{"formula": "monolayer GaSe-type AlSe on a polar monolayer of CuInP2Se6", "case": "√3×√3 on 1×1 cells, rotated by 30°, the polar layer strained to fit, the polar layer's dipole away from GaSe-type AlSe, which lies on its side without the Cu", "xc": "r2SCAN+rVV10", "remark": "not checked against measurements", "valence band offset (GaSe-type AlSe's edge minus the polar layer's) [eV]": 0.034, "valence band edge of GaSe-type AlSe relative to the vacuum below the polar layer [eV]": -5.653, "conduction band offset (GaSe-type AlSe's edge minus the polar layer's) [eV]": 0.910, "conduction band edge of GaSe-type AlSe relative to the vacuum below the polar layer [eV]": -3.444}